First-principles data

Q: What does DFT (PBEsol) give for a neutral vacant C site in tetragonal MgCu2ZrC2 (#123) (24-atom cell, from the pure elements) (remark: doubtful: it includes the strain energy of another functional's geometry)?
A: The ΔEf is -0.2 eV.

Q: What does DFT (PBEsol) give for a neutral vacant Co site in cobalt blue (CoAl2O4) (56-atom cell, from the pure elements)?
A: The ΔEf is 1.3 eV.

Q: What does DFT (r2SCAN) give for a neutral vacant O site in scheelite-type AgReO4 (24-atom cell, from the pure elements)?
A: The ΔEf is 3.7 eV.

Task: estimate the r2SCAN+D3(BJ)-ATM result for a neutral vacant Mg site in B2 MgSc (32-atom cell, Mg-rich).
Answer: ΔEf 2.0 eV

Q: What does DFT (LDA) give for a neutral vacant Te site in trigonal ordered WSe1.5Te0.5 (#156) (24-atom cell, from the pure elements) (remark: doubtful: it includes the strain energy of another functional's geometry)?
A: The ΔEf is 2.5 eV.

Task: estimate the DFT (r2SCAN) result for a neutral vacant O site (site 1 of 6) in monoclinic ordered W0.5Mo0.5O3 (#7) (32-atom cell, from the pure elements).
Answer: ΔEf 4.4 eV

Task: estimate the MACE-MPA-0 (machine-learned potential) result for neutral antisite Ga on the As sublattice (site 1 of 5) in rhombohedral ordered Ga0.8Al0.2As (#160) (30-atom cell, from the pure elements).
Answer: ΔEf 1.3 eV

Task: estimate the PET-OMat-S (machine-learned potential) result for a neutral Zr-on-Co antisite in Zr4Co4BiSb3 (P-43m) (24-atom cell, from the pure elements).
Answer: ΔEf 5.5 eV

Q: What does DFT (PBEsol) give for a neutral vacant Te site in tetragonal CoZnTe2 (#115) (under +3% of biaxial strain in the (001) plane, 32-atom cell, from the pure elements)?
A: The ΔEf is 3.4 eV.

Q: What does SevenNet-0 (machine-learned potential) give for a neutral vacant Co site (site 2 of 2) in orthorhombic Co3NiSi8 (#47) (24-atom cell, from the pure elements)?
A: The ΔEf is 1.9 eV.

Task: estimate the DFT (r2SCAN) result for a neutral vacant Cl site (next to 1 Ge and 1 Hg) in orthorhombic Cs2HgGeCl6 (#38) (30-atom cell, from the pure elements) (remark: doubtful: it includes the strain energy of another functional's geometry).
Answer: ΔEf 1.9 eV

Task: estimate the PBE+D3(BJ) result for a neutral vacant Mo site in trigonal TaMoS2Se2 (#156) (24-atom cell, from the pure elements).
Answer: ΔEf 5.8 eV

Task: estimate the DFT (r2SCAN) result for a neutral vacant Sb site (site 5 of 6) in trigonal Ga5AlSb6 (#156) (36-atom cell, from the pure elements).
Answer: ΔEf 3.7 eV

Q: What does MACE-MPA-0 (machine-learned potential) give for a neutral vacant Si site (site 2 of 4) in monoclinic CSi4 (#12) (30-atom cell, Si-rich)?
A: The ΔEf is 0.5 eV.

Task: estimate the DFT (r2SCAN) result for a neutral vacant Si site (next to 4 Si) in cubic Si5C3 (#215) (32-atom cell, Si-rich) (remark: doubtful).
Answer: ΔEf 2.0 eV

Task: estimate the PET-OMat-S (machine-learned potential) result for a neutral vacant Ga site in monoclinic GaAl2Sb3 (#8) (36-atom cell, from the pure elements).
Answer: ΔEf 2.3 eV

Task: estimate the WC result for a neutral vacant O site (site 2 of 6) in monoclinic Cd2SeSO8 (#6) (24-atom cell, from the pure elements) (remark: doubtful: it includes the strain energy of another functional's geometry).
Answer: ΔEf 0.4 eV

Task: estimate the optB86b-vdW result for a neutral vacant Sc site (site 2 of 3) in trigonal YSc2N3 (#164) (36-atom cell, from the pure elements) (remark: doubtful: it includes the strain energy of another functional's geometry).
Answer: ΔEf 9.8 eV

Task: estimate the DFT (PBEsol) result for neutral antisite Hf on the Li sublattice in rhombohedral LiHf2Rh4In (#166) (32-atom cell, from the pure elements).
Answer: ΔEf -0.6 eV

Q: What does DFT (PBE) give for a neutral C interstitial in Al7Mo (Pm-3) (32-atom cell, from the pure elements) (remark: doubtful: it includes the strain energy of another functional's geometry)?
A: The ΔEf is 1.3 eV.

Q: What does PET-MAD-S 1.6 (machine-learned potential) give for neutral antisite Nb on the Sn sublattice in A15 Nb3Sn (#223) (32-atom cell, Sn-rich)?
A: The ΔEf is 1.3 eV.

Task: estimate the SevenNet-l3i5 (machine-learned potential) result for a neutral Hf vacancy (site 3 of 3) in Hf3TiC2N2 (R3m) (32-atom cell, from the pure elements).
Answer: ΔEf 5.4 eV

Task: estimate the revTPSS result for neutral antisite S on the Sn sublattice in trigonal HfSnS4 (#164) (24-atom cell, from the pure elements) (remark: doubtful: it includes the strain energy of another functional's geometry).
Answer: ΔEf 3.4 eV

Q: What does DFT (PBE) give for neutral antisite As on the In sublattice in a sheet of LuInAsCl (36-atom cell, from the pure elements) (remark: doubtful: it includes the strain energy of another functional's geometry)?
A: The ΔEf is 1.4 eV.